First-principles data

chromium vanadate [Cc] | r2SCAN+U with independent particles and r2SCAN+U's gap, at long wavelengths | independent-particle birefringence Δn in the long-wavelength limit: 0.479 | index of refraction n(λ → ∞) at the independent-particle level: 3.02
InTe [R3m] | r2SCAN+rVV10 with independent particles and HSE06's gap, at long wavelengths | independent-particle birefringence Δn in the long-wavelength limit: 0.129 | index of refraction n(λ → ∞) at the independent-particle level: 2.99
Mg$_2$Zn$_5$Al$_2$O$_{14}$H$_{14}$Br$_4$Cl$_2$F$_4$ [P-1] | r2SCAN+rVV10 with independent particles and HSE06's gap, at long wavelengths | independent-particle birefringence Δn in the long-wavelength limit: 0.619 | index of refraction n(λ → ∞) at the independent-particle level: 1.82
Hg2Mo2O7 [P-1] | r2SCAN with independent particles and HSE06's gap, at long wavelengths | independent-particle birefringence Δn in the long-wavelength limit: 0.421 | index of refraction n(λ → ∞) at the independent-particle level: 2.39
AgScHfO4 [Pnma] | an independent-particle absorption spectrum (r2SCAN, shifted to HSE06's gap) | independent-particle birefringence Δn in the long-wavelength limit: 0.060 | spread in the absorption edge across light polarizations: 0.10 eV | index of refraction n(λ → ∞) at the independent-particle level: 2.09 | ε$_∞$ (IPA): 4.37 | linear absorption coefficient at a wavelength of 589 nm: 0.00 per μm | birefringence Δn at 589 nm for a photon energy below the direct gap: 0.063
InAlTe$_2$ICl [P3m1] | r2SCAN+rVV10 with independent particles and HSE06's gap, at long wavelengths | independent-particle birefringence Δn in the long-wavelength limit: 0.073 | index of refraction n(λ → ∞) at the independent-particle level: 2.35
GeS [C2/m] | r2SCAN+D4 with independent particles and HSE06's gap, at long wavelengths | independent-particle birefringence Δn in the long-wavelength limit: 0.236 | index of refraction n(λ → ∞) at the independent-particle level: 2.71; vs expt.: GeS (Pnma): refractive index = 3.5 (single crystal, 298 K, zero-frequency limit, electronic part only)
Be$_2$Si$_6$H$_{11}$ [P-1] | r2SCAN with independent particles and HSE06's gap, at long wavelengths | independent-particle birefringence Δn in the long-wavelength limit: 0.426 | index of refraction n(λ → ∞) at the independent-particle level: 1.99
Cr$_3$Rh$_2$O$_{12}$ [Pbcn] | r2SCAN+U with independent particles and r2SCAN+U's gap, at long wavelengths | independent-particle birefringence Δn in the long-wavelength limit: 0.224 | index of refraction n(λ → ∞) at the independent-particle level: 3.05
Bi12GeO20 [I23] | r2SCAN with independent particles and HSE06's gap, at long wavelengths | independent-particle birefringence Δn in the long-wavelength limit: 0.000 | index of refraction n(λ → ∞) at the independent-particle level: 2.30; vs expt.: refractive index = 2.55
monoclinic CuO [C2/c] | r2SCAN+U with independent particles and r2SCAN+U's gap, at long wavelengths | independent-particle birefringence Δn in the long-wavelength limit: 0.443 | index of refraction n(λ → ∞) at the independent-particle level: 2.59; vs expt.: size of the birefringence = 0.54 (tenorite, single crystal), refractive index = 2.63 (tenorite, at 589 nm)
K$_4$Pr$_2$Se$_3$S$_4$ [P2] | r2SCAN+rVV10 with independent particles and HSE06's gap, at long wavelengths | independent-particle birefringence Δn in the long-wavelength limit: 0.496 | index of refraction n(λ → ∞) at the independent-particle level: 2.28
Li$_2$Sr$_5$Ca$_{10}$Si$_4$S$_{18}$ [P3m1] | r2SCAN+rVV10 with independent particles and HSE06's gap, at long wavelengths | independent-particle birefringence Δn in the long-wavelength limit: 0.034 | index of refraction n(λ → ∞) at the independent-particle level: 2.25
YZr5O12 [P1] | r2SCAN with independent particles and HSE06's gap, at long wavelengths | independent-particle birefringence Δn in the long-wavelength limit: 0.176 | index of refraction n(λ → ∞) at the independent-particle level: 2.18
In$_2$SnSe$_3$ [P3m1] | r2SCAN+rVV10 with independent particles and HSE06's gap, at long wavelengths | independent-particle birefringence Δn in the long-wavelength limit: 0.256 | index of refraction n(λ → ∞) at the independent-particle level: 2.97
InBO$_2$ [P-6m2] | r2SCAN+rVV10 with independent particles and HSE06's gap, at long wavelengths | independent-particle birefringence Δn in the long-wavelength limit: 0.580 | index of refraction n(λ → ∞) at the independent-particle level: 2.46
GeAs$_2$S [Pmn2$_1$] | r2SCAN+rVV10 with independent particles and HSE06's gap, at long wavelengths | independent-particle birefringence Δn in the long-wavelength limit: 0.263 | index of refraction n(λ → ∞) at the independent-particle level: 3.54
DyHS [P-6m2] | r2SCAN+rVV10 with independent particles and HSE06's gap, at long wavelengths | independent-particle birefringence Δn in the long-wavelength limit: 0.033 | index of refraction n(λ → ∞) at the independent-particle level: 2.62
RhVO4 [I41md] | r2SCAN+U with independent particles and r2SCAN+U's gap, at long wavelengths | independent-particle birefringence Δn in the long-wavelength limit: 0.299 | index of refraction n(λ → ∞) at the independent-particle level: 4.09
cubic boron antimonide | an independent-particle absorption spectrum (r2SCAN, shifted to HSE06's gap) | independent-particle birefringence Δn in the long-wavelength limit: 0.000 | spread in the absorption edge across light polarizations: 0.00 eV | index of refraction n(λ → ∞) at the independent-particle level: 3.09 | ε$_∞$ (IPA): 9.54 | theoretical energy of the absorption threshold above the fundamental gap: 2.57 eV
GaGeSe [P-3m1] | r2SCAN+D4 with independent particles and HSE06's gap, at long wavelengths | independent-particle birefringence Δn in the long-wavelength limit: 0.082 | index of refraction n(λ → ∞) at the independent-particle level: 3.05
Rb$_3$KTe$_4$ [Pbam] | r2SCAN+rVV10 with independent particles and HSE06's gap, at long wavelengths | independent-particle birefringence Δn in the long-wavelength limit: 0.592 | index of refraction n(λ → ∞) at the independent-particle level: 2.34
LaZn$_2$NbN$_4$ [P3$_1$21] | r2SCAN with independent particles and HSE06's gap, at long wavelengths | independent-particle birefringence Δn in the long-wavelength limit: 0.011 | index of refraction n(λ → ∞) at the independent-particle level: 2.61
AgMgHgAlO$_4$ [P2/m] | r2SCAN with independent particles and HSE06's gap, at long wavelengths | independent-particle birefringence Δn in the long-wavelength limit: 0.103 | index of refraction n(λ → ∞) at the independent-particle level: 2.37
molybdenum dichloride dioxide [Cmc2$_1$] | r2SCAN with independent particles and HSE06's gap, at long wavelengths | independent-particle birefringence Δn in the long-wavelength limit: 0.310 | index of refraction n(λ → ∞) at the independent-particle level: 2.12
titanium(III) oxide [Ibca] | r2SCAN+U with independent particles and r2SCAN+U's gap, at long wavelengths | independent-particle birefringence Δn in the long-wavelength limit: 0.100 | index of refraction n(λ → ∞) at the independent-particle level: 2.49
Lu$_2$CuMnO$_6$ [P2$_1$/c] | r2SCAN+U with independent particles and r2SCAN+U's gap, at long wavelengths | independent-particle birefringence Δn in the long-wavelength limit: 0.104 | index of refraction n(λ → ∞) at the independent-particle level: 2.53
ZnSnO$_2$ [Pca2$_1$] | r2SCAN with independent particles and HSE06's gap, at long wavelengths | independent-particle birefringence Δn in the long-wavelength limit: 0.035 | index of refraction n(λ → ∞) at the independent-particle level: 2.13
Ca2Hf5O12 [C2] | r2SCAN with independent particles and HSE06's gap, at long wavelengths | independent-particle birefringence Δn in the long-wavelength limit: 0.118 | index of refraction n(λ → ∞) at the independent-particle level: 1.97
CaLaZnNbN4 [I-4] | r2SCAN with independent particles and HSE06's gap, at long wavelengths | independent-particle birefringence Δn in the long-wavelength limit: 0.193 | index of refraction n(λ → ∞) at the independent-particle level: 2.58
Ta2V4O9 [P-1] | r2SCAN+U with independent particles and r2SCAN+U's gap, at long wavelengths | independent-particle birefringence Δn in the long-wavelength limit: 0.141 | index of refraction n(λ → ∞) at the independent-particle level: 2.66
SrV$_{10}$O$_{15}$ [Cmce] | r2SCAN+U with independent particles and r2SCAN+U's gap, at long wavelengths | independent-particle birefringence Δn in the long-wavelength limit: 0.457 | index of refraction n(λ → ∞) at the independent-particle level: 2.84